DFT results

When a neutral P vacancy in SrRuP (P4/nmm) (24-atom cell, from the pure elements) is calculated with r²SCAN+rVV10, the formation energy is 5.13 eV.
We ran r²SCAN+D4 on CdHg₂Zn₂Se₅ (I4̄m2) and found that its hole mass (harmonic mean over directions) is 0.134 m_e.
We ran DFT (LDA) on a 2D form of Hf₂TiSe₆ (P3̄1m) (4 layers) and found that its density of states within about 0.2 eV of the Fermi level is 0.164 states/eV per atom.
When CsNiBr₃(112̄0) (P6₃/mmc) (11.1 Å film) is calculated with DFT-PBEsol, the magnetic moment is 0.40 μB/atom.
When Cr₂MnZnF₈(100) (C2/m) (10.2 Å film) is calculated with MACE-MPA-0 (machine-learned potential) (remark: not the ground state), the surface energy is 0.40 J/m2.
When MgPt8 (I4/mmm) is calculated with EAM (force field), the bulk modulus is 240 GPa.
We ran r²SCAN+SOC on Li substituting for Ag in AuAgIn4 (P4/mmm) (1 in 4) and found that its substitution energy is -0.13 eV.
When BaAgBi(100) (P4/nmm) (5.0 Å film) is calculated with DFT-r2SCAN, the mean distance to the nearest neighbour is 3.017 Å, the distance between the film's outermost nuclei is 2.514 Å and the shortest distance between two atoms is 2.933 Å.
When hexagonal ZrO (P6̄2m) is calculated with DFT (LDA), the density of states within about 0.4 eV of the Fermi level is 0.117 states/eV per atom.
We ran DFT-PBEsol on ScTi₂Co₃ (P4/mmm) and found that its lowest optical phonon at the zone centre (negative if imaginary) is 98.93 cm⁻¹.
We ran PET-OMAD-S (machine-learned potential) on Pd₂Au₂Ag₃ (C2/m) and found that its formation energy is -0.07 eV/atom.
When Ge substituting for C (next to 6 Cr) in TaCrGaC (P-3m1) (1 in 8) is calculated with PET-OMat-S (machine-learned potential), the substitution energy is 2.56 eV.
We ran DFT-PBEsol on sulfur replacing oxygen (S_O) (site 2 of 3) in HfTi₃O₈ (Immm) (1 in 32) and found that its theoretical widest gap near the Fermi level is 1.290 eV and its theoretical gap between filled and empty levels is 1.290 eV.
We ran DFT-PBEsol on Pd₃In(0001) (P6₃/mmc) (6.8 Å film) and found that its work function is 4.91 eV.
We ran PET-MAD-S 1.6 (machine-learned potential) on Ta₃MoGa₂C₂ (P3m1) and found that its shear modulus (Hill average) is 86.16 GPa, its Young's modulus (Hill average) is 221.7 GPa, its elastic constant C11 is 261.0 GPa, its elastic constant C12 is 119.1 GPa, its elastic constant C13 is 128.6 GPa and its elastic constant C33 is 284.6 GPa.
We ran DFT-r2SCAN on TaW₂Mo₂(0001) (R3̄m) (13.7 Å film) and found that its surface energy is 3.28 J/m2.
We ran DFT-r2SCAN on a neutral palladium monovacancy (V_Pd) in Sr₃Pd (Cmcm) (24-atom cell, Pd-rich) and found that its formation energy is 1.63 eV.
When SrCa₃Ge₂O₈ (Amm2) is calculated with DFT-r2SCAN, the energy of mixing from Ca2GeO4 and Sr2GeO4 in the I4/mmm structure is 9.898 meV/atom.
We ran HLE17 on FeAl3Si2 (Pbcn) and found that its density of states within about 0.4 eV of the Fermi level is 0.251 states/eV per atom.
When hafnium replacing lutetium (Hf_Lu) in LuF₃ (Pm3̄m) (1 in 8) is calculated with DD-RSH-CAM (remark: doubtful: the moment doesn't fit the electron count, so bands are partly filled on this k-mesh), the theoretical widest gap near the Fermi level is 12.82 eV, the theoretical gap between filled and empty levels is 0.000 eV, the net spin moment of the cell is 0.750 μB and the largest spin moment on one atom is 0.331 μB.
We ran DFT-r2SCAN on SrCa2As2 (P-3m1) and found that its lattice constant a is 4.811 Å and its lattice constant c is 7.634 Å.
When the (010) surface of Rb2CaZn2Se4 (C2/m) (4.1 Å film) is calculated with HISS, the theoretical band gap is 3.45 eV.
When aluminum replacing iron (Al_Fe) in YFe₂Ge₂ (I4/mmm) (1 in 10) is calculated with DFT-PBEsol, the density of states within about 0.4 eV of the Fermi level is 0.894 states/eV per atom, the spin polarisation near the Fermi level is -33.43 %, the net spin moment of the cell is 6.45 μB and the largest spin moment on one atom is 1.094 μB.
We ran DFT-HSE06 on SrPtIn₄ (P2₁/m) and found that its density of states within about 0.4 eV of the Fermi level is 0.313 states/eV per atom.
When Nb₄B₂SnAs (P6̄m2) is calculated with r²SCAN+SOC, the density of states within about 0.4 eV of the Fermi level is 0.338 states/eV per atom.
When Ti₂V₃C₄(001) (C2/m) (6.3 Å film) is calculated with DFT-r2SCAN, the surface energy is 2.39 J/m2.
We ran rVV10 on arsenic replacing selenium (As_Se) (site 1 of 5) in Pt₄SSe₅Te₂ (P3m1) (1 in 15) and found that its density of states within about 0.4 eV of the Fermi level is 0.327 states/eV per atom.
When a neutral cobalt monovacancy (V_Co) in CaCoGa₄ (Pmma) (24-atom cell, from the pure elements) is calculated with DFT-r2SCAN, the formation energy is 0.98 eV.
We ran DFT-HSE06 on the (110) surface of La2AsSe (P4/mmm) (12.1 Å film) and found that its theoretical band gap is 0.00 eV.
We ran DFT-PBEsol on a (11-20) film of CaLaPd4Ga2 (about 9 Å thick, with Sr for the outermost Ca) and found that its mean distance to the nearest neighbour is 2.646 Å, its height between the outermost atoms is 7.119 Å and its distance from a replaced site to the nearest atom of the rest of the film is 3.112 Å.
We ran DFT-PBEsol on ZrIn₂Al(100) (I4/mmm) (4.1 Å film) (remark: doubtful) and found that its density of states within about 0.2 eV of the Fermi level is 0.792 states/eV per atom.
We ran r²SCAN+D4 on a neutral B vacancy in Al3BP2As2 (Pmm2) (72-atom cell, from the pure elements) and found that its formation energy is 1.65 eV.